First-principles data

| Formula | System | Method | Bader charge of Sr [e] | Hirshfeld moment of Sr [μB] | Net spin moment [μB] | Shortest Sr-Se distance [Å] |
|---|---|---|---|---|---|---|
| lone strontium atom on a free-standing one-layer 1T-HfSe2 membrane with one missing Se atom in the top face | adsorbed state for incidence from below | r2SCAN+rVV10 | 1.53 | 0.03 | 2 | 2.85 |